Calculated properties

PET-OMAD-S (machine-learned potential) run on cubic GaBiH₆ (Fm3̄m, No. 225) finished: formation energy from the elements = 0.3 eV/atom
r²SCAN+D3(BJ) run on Bi2InSbS6, sheet (remark: doubtful: it includes the strain energy of another functional's geometry) finished: formation energy from the elements = -0.5 eV/atom